Simulation summary

1. CaAgBi intermetallic (P6_3/mmc): r2SCAN with spin–orbit coupling (remark: The undoped crystal's own electrons and holes change the coefficient by 10 μV/K or more up to 10²⁰ per cm³ at 300 K, up to 10²⁰ at 600 K and up to 10²⁰ at 900 K, and the second set's often at heavier doping and lower temperature too. Those values, of which some even have their sign reversed, hang on the overlap, and on giving electrons and holes the same relaxation time. r2SCAN can close a real gap. HSE06 gives these bands no gap) intrinsic charge-carrier density (ni, 300 K) 1.6e+20 cm^-3, intrinsic charge-carrier density (ni, 600 K) 1.8e+20 cm^-3, intrinsic charge-carrier density (ni, 900 K) 2.1e+20 cm^-3
2. Y2Cu2O2TeSe (P4mm): r2SCAN with spin–orbit coupling intrinsic charge-carrier density (ni, 900 K) 1.1e+16 cm^-3
3. Ba5As2O2 (Ima2): HSE06 with spin–orbit coupling intrinsic charge-carrier density (ni, 900 K) 2.7e+15 cm^-3
4. α-molybdenum disilicide: r2SCAN with spin–orbit coupling (remark: The undoped crystal's own electrons and holes change the coefficient by 10 μV/K or more up to 10²¹ per cm³ at 300 K, up to 10²¹ at 600 K and up to 10²¹ at 900 K, and the second set's often at heavier doping and lower temperature too. Those values hang on the overlap, and on giving electrons and holes the same relaxation time. HSE06 gives these bands no gap) intrinsic charge-carrier density (ni, 300 K) 7.2e+20 cm^-3, intrinsic charge-carrier density (ni, 600 K) 7.4e+20 cm^-3, intrinsic charge-carrier density (ni, 900 K) 7.6e+20 cm^-3
5. Ga2Te3 (Cc): HSE06 with spin–orbit coupling intrinsic charge-carrier density (ni, 600 K) 4.9e+14 cm^-3, intrinsic charge-carrier density (ni, 900 K) 5e+16 cm^-3
6. silver copper aluminum telluride AgCuAl2Te4 (I-42m): HSE06 with spin–orbit coupling intrinsic charge-carrier density (ni, 900 K) 8.4e+15 cm^-3
7. SrCaZnSbAs (Cmc2_1): r2SCAN with spin–orbit coupling (remark: The undoped crystal's own electrons and holes change the coefficient by 10 μV/K or more up to 10¹⁸ per cm³ at 900 K, and the second set's often at heavier doping and lower temperature too. Those values hang on the gap, and on giving electrons and holes the same relaxation time. r2SCAN usually makes a gap too narrow. HSE06 gives these bands a gap of 0.83 eV) intrinsic charge-carrier density (ni, 300 K) 2.8e+13 cm^-3, intrinsic charge-carrier density (ni, 600 K) 4.2e+16 cm^-3, intrinsic charge-carrier density (ni, 900 K) 6.7e+17 cm^-3
8. WMoS4 (P-6m2): HSE06 with spin–orbit coupling intrinsic charge-carrier density (ni, 900 K) 2.7e+16 cm^-3